Simulation summary

Q: What does PET-OMAD-S (machine-learned potential) give for Rh2CuGa (Fm-3m)?
A: The volume is 13 Å³ per atom.

Task: estimate the PET-OMAD-S (machine-learned potential) result for Al3GaP2As2 (Amm2).
Answer: volume 22 Å³ per atom